Formula	Symmetry	Theory	Formation energy [eV per atom]	observed
Zr3Tl	Pm-3m	r2SCAN	-0.15	-
SrO2	Immm	r²SCAN+rVV10	-2.14	SrO2 (I4/mmm): formation enthalpy = -633.4 kJ/mol (298 K)
anatase-type ZrO2	I41/amd	r2SCAN	-3.69	ZrO2 (phase not stated): formation enthalpy = -1080 kJ/mol, or -3.731 eV/atom (298 K)
magnesium lead hydride (MgPb₂H)	P4/nmm, no. 129	r2SCAN	-0.05	-